First-principles data

Compound & System & Theory & Remark & Frequency of the lowest of three localized C vibrations with the host held fixed [cm^-1] & Middle of the three C normal-mode frequencies in a rigid host [cm^-1] & Highest of the three C vibrational frequencies with host atoms fixed [cm^-1] \\
\hline
an extra C atom in amorphous Al60Ti40 & in one cell, at the most stable site, with nearby atoms Al 2.04, Ti 2.06, Ti 2.06, Al 2.08, Ti 2.19, Ti 2.23 Å away & r2SCAN & a learned potential made the glass & 489 & 566 & 611 \\
an extra C atom in amorphous Mo2C & in one cell, at the most stable site, with nearby atoms Mo 2.12, Mo 2.13, Mo 2.17, Mo 2.19, Mo 2.26, Mo 2.34 Å away & r2SCAN & a most stable site has a host atom moved to another place, and a lower one may have been missed; a learned potential made the glass & 425 & 555 & 603 \\